DFT results

1. the reaction CH3CHCHC* → CH3CCHC* + H* on Al-terminated θ-CuAl2(001): harmonic transition-state theory on RPBE//rev-vdW-DF2 log10 of the forward rate constant in s⁻¹ (200 °C) 0.0, log10 of the forward rate constant in s⁻¹ (300 °C) 2.4, log10 of the forward rate constant in s⁻¹ (400 °C) 4.0
2. the reaction SiH2* → SiH* + H* on Ni/Si-terminated NiSi(111): harmonic transition-state theory on rev-vdW-DF2 (remark: this method missed its lab check on barriers; the saddle has no imaginary mode on a rigid slab; the surface itself rearranges) log10 of the forward rate constant in s⁻¹ (200 °C) 9.5, log10 of the forward rate constant in s⁻¹ (300 °C) 10.0, log10 of the forward rate constant in s⁻¹ (400 °C) 10.4, log10 of the backward rate constant in s⁻¹ (300 °C, per site at unit coverages) 2.1
3. CH3N* → CH2N* + H* on the Mo/N-terminated β-Mo2N(001) surface: harmonic transition-state theory on r2SCAN+rVV10//rev-vdW-DF2 (remark: the same calculation in rev-vdW-DF2 missed its lab check on barriers) log10 of the forward rate constant in s⁻¹ (200 °C) 8.9, log10 of the forward rate constant in s⁻¹ (300 °C) 9.4, log10 of the forward rate constant in s⁻¹ (400 °C) 9.8, log10 of the backward rate constant in s⁻¹ (300 °C, per site at unit coverages) 6.8
4. the reaction CHC* → C2* + H* on Mo(111): harmonic transition-state theory on optB88-vdW//rev-vdW-DF2 (remark: the same calculation in rev-vdW-DF2 missed its lab check on barriers) log10 of the forward rate constant in s⁻¹ (200 °C) 9.1, log10 of the forward rate constant in s⁻¹ (300 °C) 9.8, log10 of the forward rate constant in s⁻¹ (400 °C) 10.3, log10 of the backward rate constant in s⁻¹ (300 °C, per site at unit coverages) 5.9
5. reaction Ti(N(CH3)2)(Cp)* → Ti(N(CH3)2)* + (Cp)* on Si-terminated C49-TiSi2(021) (axes a < c < b): harmonic transition-state theory on RPBE//rev-vdW-DF2 log10 of the forward rate constant in s⁻¹ (200 °C) 2.8, log10 of the forward rate constant in s⁻¹ (300 °C) 4.9, log10 of the forward rate constant in s⁻¹ (400 °C) 6.3, log10 of the backward rate constant in s⁻¹ (300 °C, per site at unit coverages) 6.8
6. C2H5 + O → CH3CH + OH reaction with all species adsorbed on Ru(10-15): harmonic transition-state theory on r2SCAN+rVV10//rev-vdW-DF2 (remark: the same calculation in rev-vdW-DF2 missed its lab check on barriers) log10 of the forward rate constant in s⁻¹ (200 °C, per site at unit coverages) -3.7, log10 of the forward rate constant in s⁻¹ (300 °C, per site at unit coverages) -0.8, log10 of the forward rate constant in s⁻¹ (400 °C, per site at unit coverages) 1.2, log10 of the backward rate constant in s⁻¹ (300 °C, per site at unit coverages) 0.2
7. ligand loss from Al(CH3CH(CH2)CH3)2Cl* to give Al(CH3CH(CH2)CH3)Cl* and CH3CH(CH2)CH3* on aluminum/cobalt-terminated CoAl(110): harmonic transition-state theory on RPBE//rev-vdW-DF2 (remark: no saddle, as the path falls straight to the products) log10 of the forward rate constant in s⁻¹ (200 °C) 12.9, log10 of the forward rate constant in s⁻¹ (300 °C) 12.9, log10 of the forward rate constant in s⁻¹ (400 °C) 12.9, log10 of the backward rate constant in s⁻¹ (300 °C, per site at unit coverages) 7.7, log10 of the reaction probability per collision from the gas (300 °C) -4.1
8. SiBrI(ads) → SiI(ads) + Br(ads) on Si-terminated tetragonal WSi2(112): harmonic transition-state theory on RPBE//rev-vdW-DF2 log10 of the forward rate constant in s⁻¹ (200 °C) 9.3, log10 of the forward rate constant in s⁻¹ (300 °C) 9.8, log10 of the forward rate constant in s⁻¹ (400 °C) 10.2, log10 of the backward rate constant in s⁻¹ (300 °C, per site at unit coverages) 5.6